Calculated properties

SnGeSeTe (R3m); DFT-PBE; lattice parameter a: 4.248 Å; c-axis lattice parameter: 21.75 Å
Au-Ag-Sn compound Au2AgSn (Cmcm), (001) surface, d_slab = 7.4 Å; r²SCAN+D3(BJ); vacuum work function: 4.62 eV
MgCdZn2S4 (magnesium cadmium zinc sulfide) (P3m1), (11-20) surface, d_slab = 9.8 Å; DFT-PBEsol; surface formation energy: 0.46 J m⁻²
Mn3Pt (P63/mmc), (10-10) surface, 8.9 Å film; DFT-PBE (remark: doubtful: it includes the strain energy of another functional's geometry); surface formation energy: 2.48 J m⁻²